Simulation summary

* gaseous Cr(CO)4(SMe2), name: tetracarbonyl(dimethyl sulfide)chromium: G0W0@ωB97X-D3(BJ)//ωB97X-D3(BJ) (remark: not checked against measurements) vertical ionization energy from occupied level 25 (counted from the HOMO, degenerate levels as one) 34.1 eV